Relaxed structures from a DFT study of interstitial H near the interface of SiO2 on Si(111)

They can include metastable forms and reference structures, such as a clean host or a free molecule. Learned potentials proposed many of the starting structures, and made any amorphous part.

A periodic cell (H7O85Si182, net moment 1 μB), relaxed in r2SCAN:
274
Lattice="11.5491 0 0 0 13.3358 0 -0.2515 0.7446 30.4363" pbc="T T T"
Si 7.607 0.188 0.634
Si 9.541 3.616 0.557
Si 11.435 0.279 0.678
Si 1.956 3.442 0.715
Si 0.028 6.889 0.712
Si 3.75 6.929 0.726
Si 1.855 10.265 0.699
Si 5.609 10.323 0.677
Si 9.587 10.253 0.653
Si 3.776 0.379 0.752
Si 5.675 3.589 0.792
Si 7.617 6.844 0.832
Si 7.592 9.158 1.333
Si 7.644 2.45 1.376
Si 11.461 2.501 1.427
Si 1.847 12.511 1.411
Si 1.894 5.707 1.466
Si 9.609 5.797 1.471
Si 3.753 9.146 1.509
Si 11.492 9.126 1.465
Si 5.668 12.514 1.488
Si 9.541 12.463 1.461
Si 5.657 5.806 1.558
Si 3.82 2.489 1.724
Si 7.621 9.144 3.736
Si 7.648 2.456 3.767
Si 11.477 2.48 3.803
Si 1.874 5.759 3.831
Si 9.59 5.786 3.823
Si 11.481 9.127 3.819
Si 1.851 12.484 3.789
Si 5.692 12.484 3.842
Si 9.55 12.466 3.816
Si 5.687 5.806 3.891
Si 3.778 9.139 3.853
Si 3.796 2.473 4.016
Si 1.83 1.348 4.641
Si 9.558 1.355 4.594
Si 7.643 4.681 4.582
Si 11.492 4.68 4.635
Si 1.853 8 4.596
Si 5.716 8.043 4.615
Si 9.539 8.023 4.574
Si 7.621 11.348 4.587
Si 3.762 11.37 4.62
Si 11.481 11.358 4.591
Si 5.745 1.352 4.656
Si 3.78 4.704 4.707
Si 7.647 4.686 6.945
Si 9.554 8.013 6.945
Si 1.843 1.342 6.999
Si 5.735 1.344 7
Si 9.561 1.351 6.958
Si -0.055 4.683 6.983
Si 3.788 4.696 7.034
Si 1.863 8.008 6.953
Si 5.721 8.034 6.974
Si 7.637 11.342 6.951
Si 3.776 11.361 6.981
Si 11.481 11.353 6.952
Si 9.56 3.574 7.744
Si -0.063 6.911 7.749
Si 1.845 10.23 7.74
Si 9.561 10.23 7.739
Si 3.787 0.246 7.775
Si 7.65 0.222 7.757
Si 11.466 0.229 7.773
Si 1.858 3.57 7.778
Si 5.73 3.576 7.75
Si 3.791 6.923 7.767
Si 7.634 6.905 7.758
Si 5.709 10.253 7.762
Si 1.867 3.572 10.126
Si 5.741 3.573 10.094
Si 9.566 3.578 10.095
Si -0.043 6.909 10.111
Si 3.798 6.911 10.116
Si 7.638 6.906 10.127
Si 1.844 10.221 10.096
Si 5.717 10.248 10.123
Si 9.569 10.222 10.099
Si -0.084 13.559 10.132
Si 3.793 13.58 10.143
Si 7.65 13.553 10.107
Si 7.655 2.444 10.873
Si -0.072 2.462 10.883
Si 3.812 2.491 10.889
Si 1.882 5.793 10.915
Si 5.707 5.78 10.908
Si 9.58 5.803 10.879
Si -0.073 9.114 10.935
Si 3.777 9.134 10.877
Si 7.645 9.135 10.906
Si 1.851 12.439 10.875
Si 9.543 12.425 10.919
Si 5.724 12.465 10.924
Si 7.667 2.449 13.219
Si -0.053 2.476 13.229
Si 3.832 2.52 13.24
Si 9.604 5.817 13.228
Si 3.774 9.13 13.22
Si 1.849 12.42 13.221
Si 1.906 5.794 13.285
Si 5.709 5.769 13.273
Si -0.078 9.109 13.316
Si 7.652 9.144 13.27
Si 9.524 12.437 13.287
Si 5.729 12.467 13.29
Si 1.904 1.344 13.848
Si 7.691 4.678 13.94
Si 5.707 8.018 13.945
Si 9.584 1.335 14.012
Si 5.731 1.384 14.022
Si -0.034 4.697 14.032
Si 3.791 11.341 14.011
Si 1.881 8.012 14.074
Si 9.529 7.997 14.124
Si -0.099 11.347 14.061
Si 3.796 4.701 14.206
Si 7.61 11.331 14.178
Si 1.946 1.326 16.134
Si 9.599 0.917 16.289
Si 7.707 4.682 16.255
Si 5.671 8.009 16.262
Si 5.737 1.405 16.367
Si 0.061 4.766 16.38
Si 1.911 8.02 16.439
Si -0.133 11.293 16.421
Si 3.772 11.34 16.352
Si 9.49 7.934 16.52
Si 7.54 11.249 16.602
Si 3.816 4.697 16.671
Si 3.822 13.575 17.038
Si 1.827 10.259 17.094
Si 0.125 13.527 17.056
Si 7.565 13.528 17.141
Si 1.841 3.432 17.166
Si 5.864 3.622 17.21
Si 7.449 6.807 17.156
Si -0.025 6.96 17.234
H 9.638 2.443 17.252
Si 3.86 7.017 17.346
Si 5.554 10.112 17.265
Si 9.509 10.137 17.312
Si 9.669 3.991 17.373
H 3.768 13.598 18.52
O 0.481 0.47 18.65
O 1.523 2.992 18.74
O 6.932 6.486 18.718
O 1.749 10.39 18.728
O 7.454 0.515 18.755
O 6.251 3.875 18.811
O 4.13 7.45 18.946
O 5.265 9.843 18.889
O 9.83 4.292 18.972
O 9.569 9.903 18.959
Si 1.153 1.639 19.553
Si 0.157 6.959 19.594
Si 6.594 5.208 19.686
Si 4.558 8.74 19.874
H 1.161 5.941 19.979
O 8 11.657 20.049
O 0.642 8.426 20.135
Si 8.025 13.264 20.133
O 10.242 6.545 20.247
Si 1.677 9.68 20.167
O 2.476 1.065 20.282
Si 9.542 5.073 20.364
Si 8.937 10.379 20.37
O 9.519 13.807 20.356
O 7.94 5.034 20.57
O 3.185 9.254 20.563
O 0.076 1.966 20.707
O 5.306 5.388 20.665
O 5.568 8.495 21.139
O 8.032 9.257 21.095
O 1.176 10.799 21.212
Si 10.595 0.96 21.446
O 10.103 10.776 21.393
O 7.154 13.755 21.364
O 4.737 1.38 21.509
O 10.19 4.334 21.623
Si 3.142 1.454 21.694
Si -0.094 11.373 22.016
O -0.18 12.988 21.992
O 2.705 2.959 22.122
Si 6.731 9.185 22.059
Si 5.166 5.54 22.274
Si 6.009 0.884 22.359
O 9.938 1.877 22.616
O 1.345 6.861 22.598
O 6.312 10.663 22.579
O 6.604 6.138 22.682
O 3.904 6.469 22.723
Si 10.433 3.407 22.911
O 2.647 13.774 22.863
H 0.577 7.284 22.99
O 5.088 4.137 23.077
O 6.602 2.047 23.294
O 0.426 3.361 23.289
O 5.568 13.016 23.315
Si 1.998 3.388 23.524
O 7.09 8.442 23.476
O 0.023 10.871 23.535
Si 2.528 6.368 23.594
Si 6.042 11.591 23.872
O 2.423 4.83 24.045
Si 6.994 6.923 24.022
Si 5.99 3.284 24.11
O 9.726 4.06 24.192
Si 2.29 0.722 24.427
O 8.393 6.356 24.643
O 2.402 2.314 24.663
O 0.764 13.642 24.702
O 7.222 4.073 24.762
O 4.828 11.056 24.789
O 7.343 11.762 24.835
H 9.872 13.092 24.84
O 2.305 10.889 24.937
O 2.382 7.168 25.003
Si 0.723 10.6 24.953
Si 8.622 4.793 25.081
O 5.759 6.638 25.054
O 5.054 2.813 25.338
O 0.578 9.036 25.282
O 3.322 13.253 25.373
Si 3.555 11.663 25.58
Si 11.106 13.078 25.623
O 0.016 11.566 26.039
Si 1.472 7.954 26.082
Si 7.547 11.982 26.43
O 9.03 4.676 26.64
Si 5.708 6.263 26.636
O 7.526 13.55 26.815
Si 5.085 3.231 26.901
O 0.348 7.135 26.939
O 8.948 11.3 26.877
O 10.906 13.979 26.937
O 5.781 4.694 27.001
O 7.022 7.018 27.154
O 2.473 8.611 27.176
O 6.373 11.258 27.242
O 3.768 11.427 27.169
O 4.341 6.782 27.288
O 3.619 3.292 27.551
O 5.909 2.117 27.72
O 8.474 2.416 27.826
O 10.916 3.17 27.78
O 10.635 9.374 27.78
O 1.542 1.765 27.892
Si 9.401 3.722 27.895
Si 7.299 1.343 27.951
Si -0.059 1.671 28.024
Si 3.755 8.088 28.016
O 4.91 9.213 28.011
Si 5.031 10.822 27.988
O 9.468 7.051 28.063
Si 10.908 7.784 28.056
Si 9.311 10.272 28.07
O 8.068 9.236 28.227
Si 7.969 7.623 28.277
Si 2.677 2.617 28.664
O 9.22 4.449 29.334
O 9.468 11.106 29.442
O 7.308 14.036 29.431
O 11.066 1.095 29.472
O 0.012 7.599 29.514
O 3.358 7.706 29.522
O 5.082 11.342 29.505
O 3.502 1.556 29.585
O 1.983 3.799 29.554
H 1.626 10.959 29.643
H 5.262 4.351 29.746
O 7.286 7.214 29.665

A periodic cell (H7O85Si182, charge -1), relaxed in r2SCAN:
274
Lattice="11.5491 0 0 0 13.3358 0 -0.2515 0.7446 30.4363" pbc="T T T"
Si 7.595 0.198 0.643
Si 9.526 3.624 0.56
Si 11.422 0.285 0.687
Si 1.941 3.453 0.723
Si 0.017 6.9 0.725
Si 3.738 6.937 0.736
Si 1.837 10.277 0.708
Si 5.595 10.334 0.686
Si 9.573 10.261 0.663
Si 3.764 0.39 0.766
Si 5.657 3.599 0.803
Si 7.603 6.854 0.839
Si 7.577 9.168 1.343
Si 7.629 2.46 1.384
Si 11.445 2.509 1.432
Si 1.833 12.522 1.424
Si 1.881 5.717 1.478
Si 9.595 5.807 1.477
Si 11.477 9.136 1.478
Si 3.737 9.157 1.515
Si 5.655 12.524 1.498
Si 9.527 12.471 1.471
Si 5.644 5.816 1.57
Si 3.803 2.5 1.738
Si 7.606 9.155 3.746
Si 7.633 2.467 3.777
Si 11.462 2.491 3.811
Si 1.861 5.77 3.843
Si 9.576 5.799 3.832
Si 11.466 9.137 3.832
Si 1.837 12.495 3.802
Si 9.537 12.476 3.827
Si 5.674 5.817 3.904
Si 3.763 9.151 3.86
Si 5.679 12.495 3.853
Si 3.779 2.484 4.029
Si 9.545 1.366 4.603
Si 7.632 4.692 4.592
Si 11.479 4.69 4.641
Si 1.84 8.011 4.605
Si 9.524 8.034 4.583
Si 5.702 8.054 4.623
Si 3.75 11.38 4.629
Si 7.609 11.358 4.596
Si 11.469 11.368 4.603
Si 1.814 1.358 4.651
Si 5.731 1.363 4.663
Si 3.768 4.715 4.718
Si 1.829 1.351 7.01
Si 5.722 1.354 7.009
Si 9.55 1.361 6.967
Si 3.778 4.706 7.046
Si 7.638 4.696 6.955
Si 11.483 4.691 6.991
Si 1.853 8.018 6.962
Si 5.71 8.045 6.981
Si 9.541 8.024 6.956
Si 3.766 11.369 6.99
Si 7.627 11.351 6.961
Si 11.472 11.363 6.963
Si 1.837 10.238 7.746
Si 7.639 0.231 7.762
Si 11.454 0.236 7.782
Si 3.776 0.255 7.782
Si 1.848 3.579 7.784
Si 5.722 3.585 7.757
Si 9.552 3.582 7.751
Si 3.783 6.933 7.772
Si 7.623 6.914 7.762
Si 11.476 6.92 7.752
Si 9.553 10.242 7.75
Si 5.7 10.263 7.767
Si 3.788 0.25 10.149
Si 1.866 3.578 10.133
Si 5.74 3.579 10.1
Si 9.567 3.583 10.103
Si -0.044 6.916 10.112
Si 3.795 6.917 10.119
Si 7.637 6.912 10.132
Si 1.843 10.226 10.102
Si 9.566 10.232 10.109
Si 5.717 10.256 10.128
Si 7.643 13.56 10.112
Si 11.461 13.565 10.142
Si 7.657 2.45 10.873
Si -0.07 2.466 10.887
Si 3.813 2.495 10.887
Si 1.882 5.8 10.91
Si 5.707 5.786 10.907
Si 9.581 5.81 10.878
Si -0.074 9.118 10.933
Si 3.78 9.14 10.878
Si 7.645 9.14 10.906
Si 1.851 12.444 10.876
Si 9.538 12.438 10.926
Si 5.72 12.469 10.924
Si 7.673 2.445 13.221
Si -0.042 2.474 13.232
Si 3.84 2.519 13.239
Si 9.611 5.818 13.226
Si 3.784 9.132 13.22
Si 1.853 12.418 13.223
Si 1.914 5.795 13.277
Si 5.713 5.771 13.271
Si -0.073 9.104 13.313
Si 7.658 9.143 13.267
Si 9.531 12.431 13.3
Si 5.728 12.466 13.289
Si 1.917 1.338 13.841
Si 7.698 4.674 13.919
Si 5.718 8.018 13.938
Si 9.597 1.333 14.013
Si 5.742 1.381 14.015
Si -0.021 4.695 14.014
Si 3.796 11.337 14.009
Si 1.894 8.012 14.059
Si 9.538 7.996 14.119
Si -0.087 11.337 14.056
Si 3.805 4.701 14.196
Si 7.612 11.327 14.169
Si 1.964 1.326 16.127
Si 7.694 4.698 16.234
Si 9.611 0.965 16.319
Si 5.686 8.018 16.253
Si 5.75 1.408 16.357
Si 0.097 4.778 16.36
Si 1.933 8.031 16.42
Si -0.125 11.291 16.412
Si 3.777 11.344 16.352
Si 9.502 7.932 16.515
Si 7.552 11.252 16.59
Si 3.825 4.7 16.656
Si 0.147 13.525 17.049
Si 3.841 13.577 17.035
H 9.654 2.461 17.072
Si 1.836 10.261 17.093
Si 7.574 13.529 17.14
Si 1.859 3.428 17.159
Si 5.865 3.618 17.192
Si 7.46 6.815 17.154
Si -0.002 6.967 17.204
Si 9.681 4.049 17.302
Si 3.875 7.019 17.328
Si 5.561 10.118 17.26
Si 9.518 10.139 17.302
H 3.796 13.6 18.517
O 1.532 2.986 18.735
O 6.945 6.481 18.718
O 1.74 10.365 18.731
O 0.503 13.788 18.65
O 7.464 0.504 18.759
O 6.245 3.868 18.798
O 9.799 4.17 18.934
O 4.148 7.436 18.936
O 5.274 9.838 18.889
O 9.573 9.913 18.956
Si 1.173 1.628 19.543
Si 0.177 6.92 19.552
Si 6.6 5.196 19.671
H 1.186 5.911 19.95
Si 4.566 8.728 19.862
O 0.642 8.383 20.133
O 7.997 11.653 20.076
Si 8.034 13.26 20.137
O 10.258 6.463 20.173
Si 1.675 9.641 20.16
O 2.499 1.066 20.278
Si 9.547 5.001 20.312
Si 8.938 10.373 20.368
O 9.534 13.791 20.356
O 7.95 4.998 20.547
O 3.187 9.226 20.554
O 0.1 1.944 20.708
O 5.319 5.38 20.663
O 5.57 8.487 21.138
O 8.035 9.244 21.089
O 1.176 10.749 21.222
Si 10.619 0.935 21.44
O 10.102 10.756 21.401
O 7.172 13.774 21.368
O 4.749 1.39 21.52
O 10.194 4.278 21.583
Si 3.152 1.456 21.692
Si -0.088 11.345 22.014
O -0.157 12.96 21.979
O 2.708 2.958 22.125
Si 6.735 9.174 22.053
Si 5.178 5.529 22.27
Si 6.021 0.884 22.364
O 9.97 1.845 22.623
O 1.361 6.845 22.598
O 6.322 10.651 22.581
O 6.617 6.124 22.682
O 3.92 6.459 22.731
Si 10.438 3.387 22.895
O 2.654 13.773 22.859
H 0.598 7.282 22.981
O 5.099 4.125 23.072
O 6.608 2.034 23.32
O 0.428 3.382 23.29
O 5.575 13.004 23.303
Si 2.001 3.387 23.526
O 7.094 8.432 23.471
O 0.021 10.861 23.54
Si 2.542 6.359 23.6
Si 6.047 11.583 23.87
Si 7.001 6.914 24.021
Si 5.991 3.28 24.12
O 2.44 4.822 24.054
O 9.708 4.049 24.159
Si 2.291 0.716 24.422
O 8.401 6.349 24.639
O 2.394 2.307 24.663
O 0.766 13.63 24.696
O 7.219 4.071 24.777
O 4.83 11.051 24.785
O 7.344 11.762 24.839
H 9.876 13.086 24.845
O 2.308 10.885 24.935
O 2.383 7.161 25.008
Si 0.726 10.594 24.956
Si 8.627 4.785 25.074
O 5.767 6.631 25.055
O 5.042 2.822 25.343
O 0.583 9.031 25.285
O 3.325 13.248 25.367
Si 3.559 11.659 25.578
Si 11.11 13.073 25.626
O 0.021 11.561 26.043
Si 1.475 7.949 26.089
Si 7.545 11.985 26.435
O 9.052 4.673 26.627
Si 5.713 6.262 26.639
O 7.52 13.553 26.819
Si 5.076 3.234 26.909
O 0.348 7.138 26.949
O 8.947 11.306 26.881
O 10.915 13.979 26.937
O 5.779 4.694 27.008
O 7.03 7.012 27.154
O 2.477 8.61 27.177
O 6.369 11.26 27.243
O 3.768 11.426 27.166
O 4.347 6.788 27.287
O 3.61 3.299 27.558
O 5.897 2.114 27.72
O 8.461 2.425 27.81
O 10.911 3.165 27.787
O 10.631 9.378 27.78
O 1.539 1.769 27.901
Si 9.397 3.724 27.897
Si 7.292 1.347 27.956
Si -0.061 1.669 28.034
Si 3.758 8.089 28.024
O 4.91 9.216 28.015
Si 5.029 10.825 27.995
O 9.467 7.054 28.072
Si 10.907 7.79 28.066
Si 9.307 10.276 28.076
O 8.064 9.238 28.215
Si 7.967 7.626 28.283
Si 2.669 2.626 28.678
O 9.206 4.451 29.331
O 9.456 11.106 29.447
O 7.306 14.047 29.436
O 11.057 1.089 29.475
O 0.009 7.612 29.523
O 3.357 7.705 29.525
O 5.075 11.351 29.508
O 3.496 1.568 29.595
O 1.971 3.81 29.558
O 7.274 7.228 29.667
H 1.603 10.974 29.651
H 5.241 4.363 29.757

A periodic cell (H7O85Si182, charge -1), relaxed in r2SCAN:
274
Lattice="11.5491 0 0 0 13.3358 0 -0.2515 0.7446 30.4363" pbc="T T T"
Si 7.61 0.199 0.642
Si 9.536 3.623 0.556
Si 11.435 0.283 0.684
Si 1.95 3.451 0.733
Si 0.026 6.899 0.725
Si 3.749 6.931 0.73
Si 1.849 10.275 0.706
Si 5.605 10.336 0.68
Si 9.584 10.263 0.661
Si 3.776 0.388 0.771
Si 5.668 3.597 0.807
Si 7.611 6.852 0.838
Si 7.588 9.167 1.337
Si 7.641 2.46 1.387
Si 11.453 2.507 1.434
Si 1.845 12.519 1.426
Si 1.891 5.717 1.481
Si 9.605 5.806 1.477
Si 11.488 9.137 1.477
Si 3.75 9.153 1.508
Si 5.67 12.523 1.5
Si 9.54 12.472 1.473
Si 5.654 5.814 1.573
Si 3.814 2.498 1.744
Si 7.616 9.155 3.742
Si 7.643 2.468 3.781
Si 11.469 2.491 3.814
Si 1.869 5.771 3.845
Si 9.584 5.8 3.833
Si 11.476 9.139 3.83
Si 1.846 12.495 3.804
Si 9.546 12.477 3.829
Si 5.682 5.817 3.905
Si 3.773 9.149 3.855
Si 5.689 12.496 3.855
Si 3.789 2.484 4.035
Si 9.552 1.367 4.611
Si 7.638 4.694 4.598
Si 11.485 4.691 4.648
Si 1.849 8.014 4.606
Si 9.533 8.038 4.59
Si 5.71 8.056 4.624
Si 3.758 11.379 4.629
Si 7.618 11.357 4.598
Si 11.476 11.369 4.607
Si 1.822 1.359 4.657
Si 5.74 1.363 4.673
Si 3.775 4.717 4.723
Si 1.833 1.356 7.016
Si 5.729 1.359 7.018
Si 9.552 1.366 6.976
Si 3.78 4.71 7.049
Si 7.639 4.702 6.961
Si 11.484 4.697 6.998
Si 1.86 8.022 6.962
Si 5.714 8.048 6.981
Si 9.547 8.033 6.964
Si 3.77 11.373 6.992
Si 7.63 11.353 6.961
Si 11.474 11.366 6.968
Si 7.643 0.229 7.772
Si 11.455 0.24 7.791
Si 3.779 0.259 7.788
Si 1.848 3.584 7.793
Si 5.723 3.592 7.769
Si 9.55 3.589 7.766
Si 3.786 6.938 7.782
Si 7.625 6.923 7.772
Si 11.482 6.928 7.758
Si 1.84 10.243 7.755
Si 5.702 10.265 7.774
Si 9.553 10.251 7.766
Si 1.855 3.59 10.14
Si 5.732 3.599 10.113
Si 9.552 3.595 10.119
Si -0.048 6.926 10.119
Si 3.804 6.917 10.13
Si 7.622 6.922 10.139
Si 1.839 10.234 10.112
Si 5.709 10.261 10.134
Si 9.56 10.258 10.135
Si 7.639 13.565 10.122
Si 3.781 0.259 10.156
Si 11.452 13.574 10.151
Si 7.636 2.449 10.883
Si -0.083 2.475 10.897
Si 3.804 2.509 10.896
Si 1.879 5.813 10.923
Si 9.569 5.833 10.885
Si -0.082 9.132 10.95
Si 3.773 9.142 10.889
Si 7.637 9.153 10.925
Si 1.841 12.452 10.89
Si 5.71 12.475 10.939
Si 5.706 5.797 10.956
Si 9.531 12.463 10.974
Si 7.632 2.383 13.223
Si -0.089 2.487 13.238
Si 3.806 2.545 13.245
Si 9.641 5.874 13.224
Si 3.782 9.126 13.232
Si 1.837 12.44 13.238
Si 5.841 5.71 13.314
Si 1.915 5.8 13.288
Si -0.078 9.133 13.331
Si 7.63 9.16 13.291
Si 5.698 12.465 13.308
Si 9.512 12.484 13.349
Si 1.878 1.372 13.84
Si 5.709 7.98 13.938
Si 5.682 1.374 14.018
Si -0.038 4.704 14.023
Si 3.768 11.332 14.026
Si 9.564 1.402 14.124
Si 7.938 4.534 14.051
Si 1.881 8.017 14.052
Si 9.52 8.035 14.131
Si -0.112 11.366 14.065
Si 3.833 4.74 14.165
Si 7.593 11.346 14.188
H 9.365 3.67 14.626
Si 1.918 1.353 16.126
Si 7.678 4.676 16.311
Si 5.683 8.044 16.259
Si 5.712 1.417 16.364
Si -0.036 4.714 16.368
Si 1.88 8.037 16.408
Si 3.735 11.348 16.375
Si 11.375 11.367 16.426
Si 9.596 1.414 16.508
Si 9.468 7.947 16.53
Si 3.765 4.732 16.616
Si 7.544 11.331 16.615
Si 3.791 13.591 17.029
Si 1.803 3.465 17.146
Si 1.764 10.276 17.098
Si 0.054 13.628 17.069
Si 5.784 3.65 17.17
Si 7.427 6.805 17.184
Si -0.043 6.928 17.169
Si 7.607 13.646 17.172
Si 9.604 3.684 17.253
Si 3.847 7.045 17.306
Si 5.55 10.154 17.275
Si 9.492 10.164 17.306
H 3.74 13.614 18.509
O 0.536 0.461 18.656
O 1.528 3.005 18.733
O 1.651 10.309 18.737
O 7.414 0.541 18.804
O 6.121 3.873 18.787
O 6.905 6.491 18.751
O 9.77 3.889 18.909
O 4.127 7.433 18.919
O 5.24 9.844 18.896
O 9.566 9.953 18.962
Si 1.192 1.645 19.545
Si 0.156 6.828 19.495
Si 6.559 5.173 19.659
H 1.193 5.844 19.886
Si 4.532 8.718 19.855
O 10.241 6.286 20.048
O 0.593 8.287 20.126
O 7.971 11.674 20.081
Si 9.528 4.823 20.216
Si 1.612 9.559 20.156
Si 8.028 13.282 20.154
O 2.533 1.105 20.274
Si 8.905 10.388 20.368
O 9.542 13.789 20.352
O 7.93 4.891 20.47
O 3.138 9.185 20.538
O 0.128 1.927 20.727
O 5.304 5.375 20.681
O 5.53 8.484 21.14
O 7.991 9.245 21.052
O 1.115 10.646 21.239
Si 10.642 0.907 21.435
O 10.043 10.748 21.44
O 7.204 13.787 21.418
O 4.771 1.409 21.544
O 10.146 4.191 21.556
Si 3.171 1.479 21.696
O -0.136 12.919 21.945
Si 6.71 9.165 22.039
Si -0.12 11.306 22.021
O 2.722 2.976 22.142
Si 5.188 5.518 22.283
Si 6.033 0.887 22.392
O 1.387 6.818 22.587
O 6.305 10.637 22.588
O 10.014 1.788 22.652
O 6.641 6.096 22.676
O 3.941 6.455 22.763
Si 10.436 3.35 22.884
H 0.591 7.216 22.944
O 2.661 13.787 22.852
O 5.109 4.116 23.089
O 0.428 3.421 23.277
O 5.567 12.996 23.308
O 6.614 2.02 23.372
O 7.099 8.416 23.449
Si 1.997 3.397 23.535
Si 2.553 6.352 23.611
O -0.006 10.86 23.56
Si 6.038 11.574 23.872
Si 7.024 6.901 24.006
Si 5.994 3.278 24.144
O 9.695 4.01 24.148
O 2.45 4.82 24.087
Si 2.282 0.716 24.412
O 8.423 6.339 24.63
O 2.369 2.305 24.67
O 0.758 13.618 24.677
O 7.217 4.073 24.808
O 4.824 11.047 24.794
O 7.337 11.754 24.841
O 2.299 10.88 24.938
H 9.866 13.083 24.857
O 5.792 6.624 25.048
O 2.38 7.171 25.009
Si 0.715 10.595 24.966
Si 8.639 4.773 25.068
O 0.572 9.034 25.303
O 5.036 2.833 25.366
O 3.312 13.247 25.363
Si 3.549 11.659 25.577
Si 11.11 13.074 25.623
Si 1.472 7.951 26.092
O 0.022 11.567 26.057
Si 7.541 11.982 26.434
O 9.078 4.672 26.622
Si 5.728 6.27 26.632
O 7.517 13.551 26.821
Si 5.087 3.248 26.928
O 8.943 11.303 26.884
O 10.928 13.99 26.93
O 5.791 4.707 27.029
O 0.35 7.133 26.954
O 7.038 7.03 27.152
O 2.473 8.609 27.187
O 6.367 11.258 27.247
O 3.762 11.432 27.168
O 4.357 6.802 27.268
O 3.624 3.313 27.582
O 5.913 2.128 27.737
O 8.481 2.42 27.802
O 10.929 3.169 27.801
O 10.634 9.377 27.787
O 1.554 1.768 27.908
Si 9.412 3.723 27.892
Si 7.304 1.35 27.954
Si -0.046 1.669 28.033
Si 3.761 8.088 28.021
O 4.903 9.224 28.033
Si 5.024 10.833 27.995
O 9.471 7.055 28.084
Si 10.911 7.789 28.069
Si 9.312 10.279 28.08
O 8.071 9.242 28.242
Si 7.972 7.629 28.289
Si 2.68 2.627 28.687
O 9.211 4.446 29.33
O 9.472 11.116 29.448
O 7.326 14.051 29.437
O 11.072 1.083 29.475
O 0.019 7.612 29.526
O 3.368 7.683 29.522
O 5.076 11.365 29.508
O 3.508 1.567 29.603
O 1.977 3.806 29.571
H 1.614 10.975 29.649
O 7.276 7.218 29.669
H 5.253 4.36 29.761
